At the optB86b-vdW+SOC level, Fe$_{3}$OPd (space group Pm-3m) (lattice fixed to that of Fe$_{3}$PdN) shows a density of states within about 0.2 eV of the Fermi level of 0.871 states/eV per atom, a largest spin moment on one atom of 2.517 μB and a largest orbital moment on one atom, in size of 0.066 μB. According to GGA-PBEsol, BeHg$_{3}$S$_{4}$ (space group I-42m) has a volume of 21.9 Å³/atom. According to HSE, HfNbPdTi (space group P4mm) has a calculated band gap of 0.00 eV. At the GGA-PBEsol level, AtBe$_{2}$P (space group I-42d) (remark: without LO-TO splitting) shows a highest zone-center phonon frequency of 675 cm-1. At the HSE level, AuAgIn3Sn (space group Pmm2) (remark: without LO-TO splitting) shows a highest zone-center phonon frequency of 145 cm-1. According to r²SCAN, Cd$_{3}$Mg$_{2}$Se$_{5}$ (space group I-4m2) ((001)-plane biaxial strain: -0.5%) has a volume of 27.7 Å³/atom. According to PET-OMAD-S (machine-learned potential), Ga2Al2BSb5 (space group R3m) has a formation energy of 0.08 eV/atom. According to HSE, MgRu$_{4}$Zr (space group F-43m) ((001)-plane biaxial strain: +3%) has a density of states within about 0.2 eV of the Fermi level of 0.675 states/eV per atom, an energy relative to the unstrained cell of 11.91 meV/atom and a mean in-plane stress, positive in tension of 4.216 GPa. At the MACE-MPA-0 (machine-learned potential) level, RbLi2ScAs2 (space group P-3m1) shows a shear modulus (Hill average) of 19.93 GPa, a Young's modulus (Hill average) of 50.07 GPa, an elastic constant C11 of 81.18 GPa, an elastic constant C12 of 28.70 GPa, an elastic constant C13 of 17.86 GPa and an elastic constant C33 of 39.76 GPa. At the PET-OMAD-S (machine-learned potential) level, ZrSiC2 (space group P3m1) (+2.4% biaxial strain in the (0001) plane) shows an energy relative to the unstrained cell of 9.848 meV/atom and a mean in-plane stress, positive in tension of 4.664 GPa. According to optB86b-vdW, BiSbSc$_{2}$ (space group P6$_{3}$/mmc) (at 4 GPa) has a density of states within about 0.2 eV of the Fermi level of 0.236 states/eV per atom. At the GGA-PBEsol level, KO$_{2}$Tl (space group P-3m1) shows a formation energy of -1.05 eV/atom. At the r²SCAN level, copper cobalt tin sulfide (space group I-42m) (remark: not the ground state) shows a largest spin moment on one atom of 2.319 μB. According to r2SCAN+rVV10, Ni$_{3}$OSe$_{5}$ (space group R3) (remark: doubtful: the cell and its end members may not have kept one structure) has an energy of mixing from NiO2 and NiSe2 in the P-3m1 structure of 85.22 meV/atom. According to EAM (force field), WTi4 (space group C2/m) has a shear modulus (Hill average) of 50.83 GPa, a Young's modulus (Hill average) of 135.7 GPa, a Poisson's ratio (Hill average) of 0.335, a longitudinal speed of sound in a polycrystal of 5.352 km/s, a transverse speed of sound in a polycrystal of 2.669 km/s and an elastic Debye temperature of 343.6 K. According to PBEsol+D3(BJ), BrCsF$_{2}$Sn (space group Cm) (+1.5% [010] uniaxial strain) has a volume of 27.4 Å³/atom.